DFT results

## alpha-aluminum(III) oxide in R-3c, no. 167, (Zn_Al–V_Al) defect complex, -1 charge state, S = 3/2, symmetry close to C1
DFT-HSE06 results
remark: the ground state is unsure
total spin population on the Al atoms: -0.04 electrons
total spin population on the O atoms: 3.00 electrons
total spin population on the Zn atoms: 0.03 electrons